First-principles data

## Ruddlesden-Popper Ba2ZrO4 (I4/mmm)
DFT (r2SCAN) results
Frohlich parameter (hole): 4.6
Fröhlich α for electrons: 2.8